Calculated properties

HSE06+D3(BJ) predicts that an O vacancy near the interface of a-HfO<sub>2</sub> on ML WS<sub>2</sub> (interface 1, depth 4.2 Å into a-HfO<sub>2</sub>, 3 hafnium neighbors) (remark: one site in one model; one charge is only metastable; a lower structure may be missing; this method missed its lab check) has a +2/0 CTL referenced to the VBM of amorphous HfO<sub>2</sub> of 3.58 eV and an E<sub>CBM</sub>(a-HfO<sub>2</sub>) − ε(+2/0) of 1.98 eV.
r²SCAN predicts that missing O atom near the interface of amorphous HfO<sub>2</sub> with amorphous Al<sub>2</sub>O<sub>3</sub> (a-Al<sub>2</sub>O<sub>3</sub> side, 0.5 Å from interface 2, local coordination 2 Al + 1 Hf) (remark: one site in one model; the glass itself may hold the carrier; the same calculation in HSE06 missed its lab check) has a 0/-2 CTL referenced to the VBM of amorphous HfO<sub>2</sub> of 4.13 eV.